At the ωB97M-V/SMD//B3LYP-D4 with no outer waters level, the aqueous [MoO3(C2H4O2)]²⁻ ion (distorted trigonal bipyramidal, singlet, ligand bound by 2 alcohol O; ligand, in any protonation state: ethylene glycol) shows a Mo charge in Knizia's intrinsic atomic orbital scheme of 1.81 e, an intrinsic atomic orbital charge on the ethylene glycol ligand of -1.20 e and an average net charge per oxo ligand from IAO population analysis of -0.87 e.